formula; space group; system; theory; result
ordered Hf0.5Zr0.5Pd2; Cmmm; -; HISS; "density of electronic states g(E) within roughly 0.4 eV on either side of the Fermi level 0.404 states/eV per atom; HfPd2–ZrPd2 mixing energy (I4/mmm endmembers as reference) -0.216 meV atom⁻¹"
Sc2N; R-3m; -; r2SCAN meta-GGA; "cell parameter a 3.220 Å; unit cell dimension c 16.00 Å; mass density 3.604 g cm⁻³; average distance from each atom to its closest neighbor 2.223 Å"
RbNaIn2Br4; P2/m; -; HSE06 hybrid DFT; average volume per atom 37 Å³ per atom
Pt3CuAl2; P3m1; +3.6% biaxial strain in the (0001) plane; rMS-RPBEl; calculated band gap 0.0 eV